| Compound | Symmetry | Method | ρ [g cm⁻³] | Mean distance to the closest neighbouring atom [Å] | Lattice constant a [Å] | Lattice parameter c [Å] | Mean distance between the copper site and the 8 closest atoms [Å] |
|---|---|---|---|---|---|---|---|
| PdCuIn4 | P4/mmm | r2SCAN | 8.184 | 2.734 | 4.486 | 6.343 | 2.728 |